| Formula | System | Functional | Energy relative to the unstrained cell [meV/atom] | Uniaxial stress, positive in tension [GPa] |
|---|---|---|---|---|
| beta-tellurium(VI) oxide | -0.8% [0001] uniaxial strain | r²SCAN | 0.506 | -1.715 |